We ran HSE06-D3(BJ)//r²SCAN+rVV10 on a neutral Sn atom on Si's site in clean Si(001)-2×1, calculated in a cell of four dimers (1.18 nm² cell) (remark: r2SCAN+rVV10 missed its lab check) and found that its segregation energy from the ninth to the sixth atomic layer, negative if favourable is -0.02 eV.
When interstitial chlorine in amorphous indium gallium oxide (In:Ga = 1:5) (site with chloride when q = -1, Cl–Ga and Cl–In bond lengths 2.51 and 2.64 Å respectively, n-type limit with EF at the CBM, vs. 1/2 Cl₂) is calculated with HISS (remark: a learned potential made the glass; not checked against measurements; one site in one model), the energy of formation for charge state -1 is -1.13 eV.
When gaseous IrHCl3 (name: trichlorohydridoiridium) is calculated with ωB97M-V//ωB97X-D3(BJ) (remark: spin-contaminated), the Ir 5d AO contribution to the ionized MO (vertical ionization) is 49 %, the Cl 3p AO contribution to the ionized MO (vertical ionization) is 49 % and the r_rms of the orbital vacated on vertical ionisation is 1.9 Å.
We ran HSE06 on r²SCAN geometries on an O atom (bonded to 1 In, 1 Ga and 2 Zn at 1.90 to 2.25 Å) in amorphous InGaZnO₄ cooled from the melt at 3 K/ps (no defects, quench #2) (remark: such values missed their lab check; a learned potential made the glass) and found that its ¹⁷O quadrupole coupling constant (C_Q) is -2.51 MHz.
We ran r2SCAN on the coincidence interface of Ru(0001) with Ti(0001) (heterointerface cell of 16:13 surface cells at 13.9°, Ti lattice strained to fit by 2.2% and 2.2%) (remark: an idealized interface) and found that its lowest formation energy of an interfacial Ru vacancy (against bulk Ru) is 2.05 eV.
We ran HSE06//r²SCAN+rVV10 on the reaction O(surface) + 2 HBr(g) → 2 Br(surface) + H2O(g) on (111) surface of cubic bixbyite In₂O₃, initially clean, after substitution of 2 Br for each of 6.8 O atoms per nm² (1.78 nm² surface cell) (remark: not checked against measurements; a rebuilt layer, which a real surface needn't reach) and found that its mean reaction energy between zero coverage and this coverage is -1.68 eV and its mean reaction energy between 5.1 nm⁻² and this coverage is -0.98 eV.
We ran HSE06 on wurtzite Al₀.₆₇Sc₀.₃₃N alloyed with Mg at 2.08% of the metal sites and O at 2.08% of the non-metal sites (fully relaxed, single Al₃₁Sc₁₆MgN₄₇O SQS, single domain) (remark: not checked against measurements) and found that its elastic stiffness C11 is 311 GPa, its elastic stiffness C12 is 149 GPa, its elastic stiffness C13 is 134 GPa, its elastic stiffness C33 is 197 GPa and its elastic stiffness C44 is 105 GPa.
We ran r2SCAN on Al₀.₇₅Sc₀.₂₅N (wurtzite), Ga content 8.33% of cation sites ((0001) film, 0% biaxial strain, one Al₃₂Sc₁₂Ga₄N₄₈ SQS, lowest-barrier unconstrained switching path found, 48 f.u.) (remark: not checked against measurements) and found that its ferroelectric switching barrier is 74.3 meV per formula unit.
We ran B2GP-PLYP-D3(BJ)//ωB97X-D3(BJ) on the gas-phase dissociation SnCl3(NEtMe) → SnCl2(NEtMe) + Cl (remark: not checked against measurements) and found that its D_0 is 3.22 eV.
When the gas-phase dissociation nacnac⁺ (rearranged) → CH3NCCHC(CH3)NCH3 + CH3⁺ (parent molecule: the neutral radical of the N,N'-dimethyl-2,4-pentanediiminato ligand) is calculated with ωB97M-V//ωB97X-D3(BJ) (remark: not checked against measurements), the fragmentation energy at 0 K is 7.06 eV.
When an isolated pair of neutral Cr and Rh atoms (lowest electronic state found, relative to the separate atoms) is calculated with scalar-relativistic ωB97M-V (remark: not checked against measurements), the E_int at R = 1.2 Å is 36.38 eV, the E_int at R = 1.3 Å is 20.58 eV, the E_int at R = 1.4 Å is 11.29 eV, the E_int at R = 1.5 Å is 5.980 eV, the E_int at R = 1.6 Å is 2.679 eV and the E_int at R = 1.8 Å is -0.336 eV.
When an interstitial boron impurity at the Σ9 (114)[1-10] symmetric tilt grain boundary in body-centred cubic molybdenum (coverage of 1 B per 0.21 nm² of grain boundary, loaded in tension perpendicular to the boundary at 0 K without Poisson contraction, 36-site bicrystal supercell with a smallest lateral dimension of 4.5 Å and boundaries separated by 14 Å, strain referenced to the pristine bicrystal's length) is calculated with r2SCAN, the distance between the Mo-Mo neighbours that the load stretches most (at the highest stress) is 3.82 Å, the radius of the largest void, to the nearest nucleus (at the highest stress) is 2.2 Å and the largest lateral slip between neighbouring atoms (at the highest stress) is 0.2 Å.